Calculated properties

r²SCAN gives tetragonal SrMg2In2 (I4/mmm, #139) an E_f of -0.4 eV/atom.
r²SCAN gives tetragonal SrAu2S2 (I41/amd, #141) an E_f of -1.1 eV/atom.